DFT (r2SCAN) gives BiSn2Ir3 in P-62m a density of 13.99 g/cm³, an energy above competing phases of 89 meV/atom, a cohesive energy of 5.12 eV/atom and a states at Fermi level of 0.25 per eV per atom.
DFT (r2SCAN) predicts that Ti9Sc8ZnN18 in P4/mmm has a density of 4.98 g/cm³, an energy above competing phases of 58 meV/atom, a cohesive energy of 6.41 eV/atom and a states at Fermi level of 0.24 per eV per atom.
DFT (r2SCAN) predicts that ThLa2Si6CN10 in Cmm2 has a density of 5.44 g/cm³, an energy above competing phases of 24 meV/atom and a cohesive energy of 6.26 eV/atom.
vdW-DF-cx gives GeSb2O5 in Cmc21 a density of 5.85 g/cm³ and an energy above competing phases of 46 meV/atom.
DFT (r2SCAN) predicts that NiSmBN in P4/nmm has a density of 8.12 g/cm³, an energy above competing phases of -22 meV/atom and a states at Fermi level of 0.38 per eV per atom.
DFT (r2SCAN) gives Cs2Hg2ZnSiSe6 in C2/c a density of 5.42 g/cm³, an energy above competing phases of 24 meV/atom and a cohesive energy of 2.77 eV/atom.
DFT (r2SCAN) predicts that BeCaO2 in I-42d has a density of 3.33 g/cm³, an energy above competing phases of 187 meV/atom and a cohesive energy of 5.80 eV/atom.
DFT (r2SCAN) predicts that Ag2LiSb in Cmcm has a density of 7.71 g/cm³, an energy above competing phases of 42 meV/atom, a cohesive energy of 2.68 eV/atom and a states at Fermi level of 0.21 per eV per atom.
r²SCAN+rVV10 predicts that BaTeF6 in P21/c has a density of 5.14 g/cm³, an energy above competing phases of -5 meV/atom and a cohesive energy of 4.33 eV/atom.
DFT (r2SCAN) gives ScRu2Si2 in I4/mmm a density of 6.43 g/cm³, an energy above competing phases of 26 meV/atom, a cohesive energy of 6.04 eV/atom and a states at Fermi level of 0.48 per eV per atom.
optB86b-vdW gives ScBe2C2 in P-3m1 a density of 3.19 g/cm³, an energy above competing phases of 96 meV/atom and a states at Fermi level of 0.37 per eV per atom.
DFT (r2SCAN) predicts that ordered ZnSiSb0.5As1.5 in C2 has a density of 4.84 g/cm³, an energy above competing phases of 32 meV/atom and a cohesive energy of 3.12 eV/atom.
r²SCAN+D4 predicts that Bi6PoTe2 in P-3m1 has a density of 9.16 g/cm³, an energy above competing phases of 128 meV/atom and a states at Fermi level of 0.136 per eV per atom.
r²SCAN+U predicts that CuNb2O6 in P222 has a density of 5.35 g/cm³ and an energy above competing phases of 13 meV/atom. Experiment gives CuNb2O6 (phase not stated) a density of 5.6 g/cm³.
DFT (r2SCAN) gives RuMnVSi in F-43m a density of 8.16 g/cm³, a cohesive energy of 5.26 eV/atom and a states at Fermi level of 0.159 per eV per atom.
DFT (r2SCAN) gives GaTl2Ge2Si2BO12 in C2/c a density of 5.05 g/cm³, an energy above competing phases of 18 meV/atom and a cohesive energy of 5.39 eV/atom.
DFT (r2SCAN) predicts that NdBO3 in R-3c has a density of 5.07 g/cm³.
DFT (r2SCAN) predicts that TaTiSr2O6 in Fm-3m has a density of 6.61 g/cm³, an energy above competing phases of 1 meV/atom, a cohesive energy of 6.67 eV/atom and a states at Fermi level of 0.22 per eV per atom.
r²SCAN+rVV10 predicts that Co5V3TiScLi3Ge5 in Cm has a density of 6.74 g/cm³, an energy above competing phases of 33 meV/atom and a cohesive energy of 4.54 eV/atom.
DFT (r2SCAN) gives LiSbSe2 in Fd-3m a density of 5.12 g/cm³, an energy above competing phases of 19 meV/atom and a cohesive energy of 2.99 eV/atom.
DFT (r2SCAN) predicts that Al2PtLi in Fm-3m has a density of 7.69 g/cm³, an energy above competing phases of -12 meV/atom, a cohesive energy of 4.50 eV/atom and a states at Fermi level of 0.23 per eV per atom.
DFT (r2SCAN) gives Nb2TaNa3O6 in P63/mmc a density of 6.77 g/cm³, an energy above competing phases of 6 meV/atom and a cohesive energy of 5.88 eV/atom.
DFT (r2SCAN) gives Ba2BiHgO6 in Fm-3m a density of 8.23 g/cm³, an energy above competing phases of 75 meV/atom, a cohesive energy of 4.03 eV/atom and a states at Fermi level of 0.21 per eV per atom.
DFT (r2SCAN) predicts that Ga2ZnIr2RuGe2 in Pnn2 has a density of 11.57 g/cm³, an energy above competing phases of 29 meV/atom and a cohesive energy of 4.81 eV/atom.